First-principles data

[DFT (r2SCAN)] Cr5 W1 (Cmmm): Fermi-level density of states = 0.18 per eV per atom
[r²SCAN+rVV10] Au1 Ge2 Te2 (C2/c): Fermi-level density of states = 0.30 per eV per atom
[DFT (r2SCAN)] Pd3 Rh3 Ti2 (Pmmm): Fermi-level density of states = 0.90 per eV per atom
[DFT (r2SCAN)] Ag2 Au1 Te3 (Immm): Fermi-level density of states = 0.47 per eV per atom
[r²SCAN+rVV10] Bi2 Ga2 Rb1 (I4/mmm): Fermi-level density of states = 0.13 per eV per atom
[DFT (r2SCAN)] Al2 Nb1 V8 (C2/m): Fermi-level density of states = 0.86 per eV per atom
[r²SCAN+rVV10] Ce3 K3 Mg1 Se8 (R-3m): Fermi-level density of states = 0.94 per eV per atom
[DFT (r2SCAN)] Ca2Ni4ZnP3 (P-4m2): Fermi-level density of states = 0.53 per eV per atom
[DFT (r2SCAN)] BaSr2Ca4 (P3m1): Fermi-level density of states = 0.64 per eV per atom
[DFT (r2SCAN)] Cr1 Mn2 N1 Zn1 (P4/mmm): Fermi-level density of states = 0.20 per eV per atom
[DFT (r2SCAN)] Pd4 Sc1 Ti1 (Cmcm): Fermi-level density of states = 0.54 per eV per atom
[DFT (r2SCAN)] Hf1 Nb2 Sn1 (P4/mmm): Fermi-level density of states = 0.65 per eV per atom